DFT results

- tetragonal Ga9TiSc2 in P4/mmm, neutral scandium self-interstitial, 24 atoms per supercell, pure elements as reference: GGA-PBEsol formation energy E_f 2.90 eV